Computed values

Formula  Space group  Functional  Result
EuSn2Br6  R-3m  r2SCAN+rVV10  mean Bader charge on europium atoms 1.53 e; mean Bader charge on tin atoms 1.19 e; mean Bader charge on bromine atoms -0.65 e
PdTi6S12  C2/m  r2SCAN meta-GGA  imaginary part of the interband dielectric function at 0.5 eV 20; imaginary part of the interband dielectric function at 0.75 eV 18; imaginary part of the interband dielectric function at 1 eV 14; imaginary part of the interband dielectric function at 1.25 eV 11; imaginary part of the interband dielectric function at 1.5 eV 11; imaginary part of the interband dielectric function at 2 eV 13